Calculated properties

Compound & Space group & Method & States at the Fermi level [per eV per atom] \\
\hline
Nb4AlSb2 & I4/mcm & r2SCAN meta-GGA & 0.29 \\
cubic La₃Al & #221 & r2SCAN meta-GGA & 1.45 \\
Pd8Si2S & C2/m & r2SCAN meta-GGA & 0.35 \\
monoclinic Mn₂Pd₆Sb & #12 & r2SCAN meta-GGA & 0.56 \\
monoclinic RhBiSb & #14 & r2SCAN meta-GGA & 0.095 \\
tetragonal Mg₂Pd₅Ag & #139 & r2SCAN meta-GGA & 0.68 \\
orthorhombic Ba₅In₉ & #63 & r2SCAN meta-GGA & 0.27 \\
monoclinic Sc₄Nb₂C₃Bi₃ & #15 & r2SCAN meta-GGA & 0.44 \\
orthorhombic Y₃Cu₄Ge₂Si₂ & #71 & r2SCAN meta-GGA & 0.18 \\
tetragonal Co₄NiRhIr₂ & #123 & r2SCAN meta-GGA & 0.78 \\
PdIn6 & P4/mmm & r2SCAN meta-GGA & 0.44 \\
hexagonal WMnP₂ & #194 & r2SCAN meta-GGA & 0.43 \\
rhombohedral Zn₆InGa₈ & #148 & r2SCAN meta-GGA & 0.30 \\
orthorhombic ZrTaB₂ & #38 & r2SCAN meta-GGA & 0.31 \\
tetragonal Ba₂RhPt₃Sb₄ & #115 & r2SCAN meta-GGA & 0.58 \\
Ba8MgIn2 & Immm & r2SCAN meta-GGA & 0.63 \\